## diamond cubic Si in Fd-3m, interstitial vanadium (V, which isn't a vacancy), charge +2, spin 3/2, about Td symmetry, nucleus: V with 10 Si at 2.47 to 2.76 Å, part of the defect and with the most spin
HSE06 results
∫(ρ↑ − ρ↓) dV over the atom's Voronoi cell: 2.402 electrons
s-projected spin magnetization within the atom's PAW sphere: 0.020 electrons
PAW-sphere p spin population of the atom: 0.023 electrons
d-projected spin magnetization within the atom's PAW sphere: 2.186 electrons

## isolated Li⁰–Mn⁰ atom pair, lowest-lying state found, central collision (b = 0), energy in the centre-of-mass frame
scalar-relativistic CCSD(T) results
remark: not checked against measurements
turning-point distance for a collision energy of 3000 eV: 0.1469 Å

## amorphous multicomponent oxide with In, Ga and Zn cations in a mole ratio of 5:1:3, H atom (neighbours In at 1.82 Å (which has 5 O), Zn at 1.99 Å (4 O); nearest O at 2.64 and 2.67 Å) at an O vacancy holding two H (charge 0; as two H on metals; the missing O was bonded to 2 In and 1 Zn; nearest metals In at 2.1 Å, In at 2.1 Å, Zn at 2.2 Å, In at 3.2 Å and Zn at 3.2 Å)
LAK on r2SCAN geometries results
remark: such values missed their lab check, which had only other elements; a learned potential made the glass
electric quadrupole coupling constant C_Q of the ²H nucleus: 0.054 MHz
electric field gradient asymmetry parameter: 0.19

## bromellite (beryllium oxide), S substitutional on O (S_O), neutral charge state
HSE06 results
sulfur–beryllium distance for the 3 closest beryllium neighbors: 1.90 Å
harmonic sulfur–beryllium stretch constant for the 3 closest beryllium atoms: 12.7 eV/Å²
separation between sulfur and its 4th closest neighboring beryllium atom: 1.93 Å
spring constant along the line from sulfur to the 4th closest beryllium atom: 10.6 eV/Å²

## m-hafnium oxide, Co substitutional on Hf (Co_Hf), μ_tot(q = +1) = 2 μB, μ_tot(q = 0) = 3 μB, q = 0 in a metastable atomic configuration
DD-r2SCAN results
remark: the same atoms are lower as another defect; the spin is unsure; a lower electronic state was found; such values missed their lab check
E_rel (q = +1, from the q = 0 geometry): 1.02 eV
Huang–Rhys factor for lattice relaxation after the charge-state change 0 → +1, evaluated in charge state +1: 22
ħω_eff, charge state q = +1, along the +1/0 configuration coordinate: 40 meV
E_rel (q = 0, from the q = +1 geometry): 1.22 eV
Huang–Rhys factor for lattice relaxation after the charge-state change +1 → 0, evaluated in charge state 0: 28
ħω_eff, charge state q = 0, along the +1/0 configuration coordinate: 39 meV

## gaseous Mo(NtBu)Cl2, name: (tert-butylimido)dichloromolybdenum
ωB97M-V without VV10//ωB97X-D3(BJ) results
μ: 4.27 D

## SiOCH model surface of methylated a-SiO₂ (2.8 Si-CH₃/nm², 1.4 OH/nm²), reaction O-H* + Mo(cht)(CO)3 → O-Mo(CO)3(cht·H)* (Mo(cht)(CO)3 = tricarbonyl(cycloheptatriene)molybdenum), simulation cell cross-section 1.45 nm²
ωB97M-V//r2SCAN+rVV10 results
remark: not checked against measurements; a structure isn't fully relaxed; one patch of a glass that a learned potential made; the slab may have a lower form
reaction energy from the separated reactants to the adsorbed products: -0.79 eV

## isolated Se⁰–Te⁰ atom pair, lowest-energy state found, μ > 0 for Te(δ+) polarity
scalar-relativistic r2SCAN results
dipole at 1.3 Å internuclear separation: -0.52 D
dipole at 1.4 Å internuclear separation: -0.43 D
dipole at 1.5 Å internuclear separation: -0.29 D
dipole at 1.6 Å internuclear separation: -0.12 D
dipole at 1.8 Å internuclear separation: 0.24 D
dipole at 2 Å internuclear separation: 0.56 D